Computed values

Compound, Symmetry, Method, Result
Y6CuS5, C2/m, r2SCAN, "electrons per atom (filled shells, Y 4d) 2.2; electrons per atom (filled shells, Cu 3d) 9.6; band centre from the Fermi level (filled shells, Cu 3d) -3.48 eV; electrons per atom (filled shells, S 3p) 4.7; band centre from the Fermi level (filled shells, S 3p) -5.22 eV"
EuBr2, P4/n, r2SCAN+rVV10, "electrons per atom (filled shells, Eu 5d) 1.2; electrons per atom (filled shells, Eu 4f) 7.0; band centre from the valence band top (filled shells, Eu 4f) -0.18 eV; electrons per atom (filled shells, Br 4p) 5.4; band centre from the valence band top (filled shells, Br 4p) -4.68 eV"